## tetragonal Na₂CaOF₂ (P4/mmm, tetragonal), neutral Na vacancy (VNa), 24-atom supercell
GGA-PBE results
remark: doubtful
net μ_spin per cell: 1 μB